Computed values

Crystal  System  Functional  Mean bond length ⟨Sn–Cl⟩ [angstrom]  Average Sn–OH bond length [angstrom]  no. of H-bonds donated to outer H₂O  Number of hydrogen bonds donated to the solute by outer-shell water molecules
[SnCl(OH)₂]- in aqueous media  trigonal-pyramidal shape, multiplicity 1  B3LYP-D4/C-PCM with 12 explicit outer waters  2.586  2.132  2  4
[SnCl₄(OH)₂]2− in water  singlet state, octahedral geometry  B3LYP-D4/C-PCM with 12 explicit outer waters  2.508  2.054  2  7